Calculated properties

[LDA] AsCaFe2P (100) surface (I4mm), thickness t = 5.8 Å (remark: doubtful): density of states within about 0.2 eV of the Fermi level = 0.983 states/eV per atom